Task: estimate the rev-vdW-DF2 result for an isolated sheet of GeC (germanium carbide) (two layers, turned 180°, C over a hollow).
Answer: electron affinity 4.04 eV

Task: estimate the r2SCAN+D3(BJ) result for an isolated sheet of SiSSe (two layers, parallel, Se over S) (remark: doubtful).
Answer: electron affinity 5.58 eV